compound	space group	method	lightness in the CIE L*a*b* color space	color coordinate a*	CIELAB b* (+ yellow, − blue)	CIELAB chroma C*
LuRh3B	Pm-3m	r2SCAN	79	2	-7	7
ScMgAg4	C2/m	r2SCAN	76	5	1	5
orthorhombic YIrZn	Cmcm	r2SCAN	75	3	5	6
tetragonal BaMg2IrGe	P4/mmm	r2SCAN	71	-1	1	1